{"formula": "AlH3(NMe3) adsorbed on α-cristobalite SiO2(101) with 4.9 single silanols per nm²", "case": "associative (non-dissociative) adsorption at 0.61 nm⁻²", "xc": "RPBE-D3//r2SCAN+rVV10", "remark": "the same calculation in r2SCAN+rVV10 missed its lab check", "adsorption energy E_ads (negative = exothermic) [eV]": -0.79}